With r2SCAN, we obtain for Sc3Au2Zn [P4/mmm] a real part of the dielectric constant at a wavelength of 633 nm of -2.3 and an ε″(633 nm) of 9.2.